1. AgCO2 (P21/c): r²SCAN optical permittivity ε_opt 3.81, ionic permittivity 3.85, index of refraction (n) 1.95, n_max − n_min 0.235, reflectance R (hν < Eg) 0.104, electronic polarizability volume 5.61 Å³ per formula unit
2. AlRb3O3 (C2/m): r²SCAN optical permittivity ε_opt 2.77, ionic permittivity 5.94, index of refraction (n) 1.66, n_max − n_min 0.025, reflectance R (hν < Eg) 0.062, electronic polarizability volume 12.0 Å³ per formula unit